Simulation summary

formula & space group & theory & remark & formation energy from the elements [eV atom⁻¹] \\
\hline
WMoIrPt & Pmmm & PBEsol & - & -0.29 \\
Zn$_{6}$SSe$_{5}$ & P3m1 & PET-OMat-S (machine-learned potential) & - & -0.72 \\
NaLiMgSe$_{2}$ & P3m1 & r2SCAN & - & -1.44 \\
SrMgZn$_{2}$Ge$_{2}$ & P-3m1 & PBEsol+SOC & doubtful: it includes the strain energy of another functional's geometry & -0.35 \\
Li$_{2}$B & R-3m & PET-OMAD-S (machine-learned potential) & - & -0.09 \\
WNi$_{3}$Cd$_{2}$ & P4/mmm & HSE06 & - & 0.12 \\
Zn$_{3}$Al$_{2}$Se$_{6}$ & R3 & r2SCAN & - & -0.92 \\
Zr$_{2}$CN & R-3m & LDA & - & -1.61 \\
Ca$_{2}$SnS$_{3}$ & P-3m1 & PBEsol & - & -1.61 \\
C15 TaV$_{2}$ & Fd-3m & PBEsol & - & -0.11 \\
Ca$_{4}$RuN$_{4}$ & P-1 & PBEsol & - & -0.72 \\
Hf$_{5}$Zn & P-62m & HSE06 & - & 0.03 \\
CaGa$_{3}$Al & I4mm & HSE06 & doubtful: it includes the strain energy of another functional's geometry & -0.34 \\
HfZrTi$_{2}$N$_{4}$ & Pmmm & HSE06 & doubtful: it includes the strain energy of another functional's geometry & -1.76 \\
NaLiMgTe$_{2}$ & P3m1 & PBEsol & - & -0.94 \\
Pb$_{4}$Ge$_{3}$Sn & P3m1 & LDA & - & 0.28 \\